| crystal | space group | system | theory | remark | result | measured |
|---|---|---|---|---|---|---|
| BaTiS<sub>4</sub> | C2/c, monoclinic | (001) slab, t<sub>film</sub> = 13.9 Å | r2SCAN | - | IP 5.44 eV | - |
| aluminum (Al) | P31m, trigonal | substitutional indium (In<sub>Al</sub>) (site 1 of 4), substitution level 1/54 | HSE12s+SOC | doubtful | DOS within ~0.4 eV of E<sub>F</sub> 0.408 states/eV per atom | - |
| Ti<sub>5</sub>V<sub>2</sub>C<sub>3</sub> | R-3m, rhombohedral | boron atom occupying a carbon lattice site (B<sub>C</sub>) (site 1 of 2), substitution level 1/12 | r2SCAN | - | unit cell dimension a 2.996 Å; length of lattice vector c 49.64 Å; average distance from the impurity site to the 6 nearest atoms 2.164 Å; volume change per atom 1.107 % | - |
| Ca<sub>3</sub>Pt<sub>2</sub>Au | Cmmm, orthorhombic | (100) slab, t<sub>film</sub> = 9.8 Å | PET-MAD-S 1.6 (machine-learned potential) | - | E<sub>surf</sub> 0.72 J m⁻² | - |
| In<sub>2</sub>GaP<sub>3</sub> | Cm, monoclinic | neutral gallium-site vacancy (V<sub>Ga</sub>) (site 1 of 2), 36-atom supercell, elemental reference states | vdW-DF2 | doubtful: it includes the strain energy of another functional's geometry | energy of formation 3.28 eV | - |
| (11-20) CN<sub>2</sub>Nb<sub>2</sub>W surface | #187 | 7.3 Å film | r2SCAN | - | workfunction 4.32 eV | - |
| VPd<sub>12</sub>Ag<sub>3</sub> | P4/mmm, tetragonal | neutral antisite vanadium on the silver sublattice (site 1 of 2), supercell size: 32 atoms | r2SCAN | - | mean radial shift ⟨Δr⟩ of the defect's first neighbours (negative if inward) -0.046 Å; greatest distance moved by any host atom 0.071 Å | - |
| HInO2 | P213 | - | PBE0 | - | theoretical largest energy gap near the Fermi level 4.101 eV; theoretical energy gap between occupied and unoccupied states 4.101 eV | HInO2 (phase not stated): band gap = 3.7 eV |
| Er<sub>2</sub>Ru<sub>3</sub>AuSn<sub>2</sub> | P-4m2, tetragonal | - | PBEsol | - | heat of formation -0.35 eV atom⁻¹ | - |
| SrMgGa<sub>4</sub> | P-6m2, hexagonal | (11-20) slab, t<sub>film</sub> = 4.4 Å | HSE06 | - | theoretical energy band gap 0.00 eV | - |
| TaW<sub>2</sub>B<sub>4</sub> | Immm, orthorhombic | neutral hydrogen in an interstitial position (H<sub>i</sub>), supercell size: 35 atoms | r2SCAN | - | DOS within ~0.4 eV of E<sub>F</sub> 0.305 states/eV per atom | - |
| GeSi2 | Fmmm | As substituting for Ge (next to 2 Ge and 2 Si), 1 in 12 | HSE06 | - | theoretical largest energy gap near the Fermi level 0.569 eV; theoretical energy gap between occupied and unoccupied states 0.000 eV | - |